Calculated properties

crystal; space group; system; method; result
La2TaIr4Si3; P-4m2; 193Ir Mössbauer parameters; r2SCAN; mean isomer shift δ with respect to metallic iridium 0.78 mm/s
MoSi2-type Ti2Zn; -; -; r2SCAN; "Zn quadrupolar coupling magnitude 4.00 MHz; highest pure quadrupole resonance frequency of zinc 1.20 MHz"
Ga4GeS7; Pc; -; r2SCAN; "⟨q_Bader⟩(Ga) 1.31 e; ⟨q_Bader⟩(Ge) 0.91 e; ⟨q_Bader⟩(S) -0.88 e"
nitryl fluoride; P2_1/c; -; r2SCAN+rVV10; "electron DOS effective mass 8.6 m0; effective DOS Nc (T = 300 K) 6.3e+20 cm⁻³; CB1–CB2 separation 0.00 eV; hole effective mass mh* 12 m0; density of states effective mass of holes 15 m0; valence-band effective DOS at 300 K 1.5e+21 cm⁻³"
La6Ag2Al; Immm; -; r2SCAN; mean atomic volume 31.6 A^3/atom
SrMgZnGa2; I-4m2; -; r2SCAN; "Ga–Ga nearest-neighbor distance 2.52 angstrom; nearest-neighbour bond length d(Mg–Ga) 2.70 angstrom; nearest-neighbour bond length d(Zn–Ga) 2.70 angstrom; nearest-neighbour bond length d(Sr–Ga) 3.36 angstrom"
Ta5Cr4Al; P4/mmm; -; r2SCAN; "ħω_p 3.23 eV; RMS Fermi velocity 3.46 ×10⁵ m/s; ρ0λ product 18.0 ×10⁻¹⁶ Ω m²; minimum unscreened plasma frequency 1.16 eV; largest intraband plasma frequency 3.86 eV; best-axis ρλ 12.7 ×10⁻¹⁶ Ω m²"
Zn3FeCr8Se16; R3m; -; r2SCAN shifted to the HSE06 gap; "calculated absorption onset relative to the band gap 0.18 eV; optical absorption edge at 10 μm⁻¹ (direct transitions only) 1.59 eV; direct absorption coefficient at 589 nm 3.2 per μm; limiting efficiency of a 0.5-micrometre-thick solar cell based on the direct absorption spectrum 27.3 %"